Simulation summary

BiSbV2O8 [P2] (+4.5% biaxial strain in the (100) plane, other dimensions held) was studied in DFT-r2SCAN, where its energy relative to the unstrained cell equals 12.09 meV/atom and its mean in-plane stress, positive in tension equals 2.449 GPa.
InAlP2 [P3m1] (-2.25% uniaxial strain along [0001], other dimensions held) was studied in DFT-r2SCAN, where its energy relative to the unstrained cell equals 6.189 meV/atom and its uniaxial stress, positive in tension equals -3.853 GPa.
Within TM, GeC [P-6m2] (-2% biaxial strain in the (0001) plane) is found to have an energy relative to the unstrained cell of 15.64 meV/atom and a mean in-plane stress, positive in tension of -10.06 GPa.
Within DFT-PBEsol, zinc-blende BeS (-1% biaxial strain parallel to (110)) is found to have an energy relative to the unstrained cell of 2.010 meV/atom and a mean in-plane stress, positive in tension of -2.246 GPa.
Within DFT-r2SCAN, ordered In0.2Al0.8P0.2As0.8 [R3m, rhombohedral] (ε_[0001] = +1.5%, uniaxial) is found to have an energy relative to the unstrained cell of 2.189 meV/atom and a uniaxial stress, positive in tension of 1.997 GPa.
Within PET-OMAD-S (machine-learned potential), Cu4CdCaO6 [Pmm2, orthorhombic] (+1.5% biaxial strain parallel to (100)) is found to have an energy relative to the unstrained cell of 1.600 meV/atom and a mean in-plane stress, positive in tension of 1.393 GPa.
Within DFT-PBEsol, VMg3O4 [P2/c, monoclinic] (-2.4% biaxial strain parallel to (100)) (remark: doubtful: two programs disagree under PBEsol) is found to have an energy relative to the unstrained cell of 12.15 meV/atom.
NiPd2 [I4/mmm, tetragonal] (+3% strain along the [001] axis, no transverse cell relaxation) was studied in SevenNet-l3i5 (machine-learned potential) (remark: doubtful: it relaxed to a cell whose proportions differ from the given one's by over 8%), where its energy relative to the unstrained cell equals 8.673 meV/atom and its uniaxial stress, positive in tension equals 6.192 GPa.
Within DFT (LDA), ordered Ge0.75Si0.25 [R3m, rhombohedral] (-1% biaxial strain parallel to (0001)) is found to have an energy relative to the unstrained cell of 2.541 meV/atom and a mean in-plane stress, positive in tension of -1.894 GPa.
Within PET-OMat-S (machine-learned potential), AlB5P5As [Pm, monoclinic] (ε_[010] = -1%, uniaxial) is found to have an energy relative to the unstrained cell of 0.965 meV/atom and a uniaxial stress, positive in tension of -2.265 GPa.
Within HISS+SOC, SnAgSb [F-43m, cubic] (+2.25% strain along the [001] axis, no transverse cell relaxation) is found to have an energy relative to the unstrained cell of 3.423 meV/atom and a uniaxial stress, positive in tension of 1.797 GPa.
Al2SrS4 [I422, tetragonal] (+1.6% biaxial (110) strain at constant perpendicular cell length) was studied in DFT-r2SCAN, where its energy relative to the unstrained cell equals 4.200 meV/atom and its mean in-plane stress, positive in tension equals 1.711 GPa.
Within DFT-PBEsol, ZnCdSSe [Cm] (+0.5% biaxial strain in the (001) plane) is found to have an energy relative to the unstrained cell of 0.303 meV/atom and a mean in-plane stress, positive in tension of 0.412 GPa.
Al2GaBN4 [I-4, tetragonal] (-2% biaxial strain parallel to (001)) was studied in SOGGA, where its energy relative to the unstrained cell equals 8.363 meV/atom and its mean in-plane stress, positive in tension equals -7.261 GPa.
ordered Hf0.2Zr0.8S0.6Se1.4 [P3m1, trigonal] (ε_[11-20] = +2%, uniaxial) was studied in r²SCAN+D3(BJ), where its energy relative to the unstrained cell equals 3.551 meV/atom and its uniaxial stress, positive in tension equals 2.275 GPa.
Mg2CaP2 [P-3m1, trigonal] (ε_[0001] = -2.4%, uniaxial) was studied in PET-OMat-S (machine-learned potential), where its energy relative to the unstrained cell equals 3.390 meV/atom and its uniaxial stress, positive in tension equals -2.040 GPa.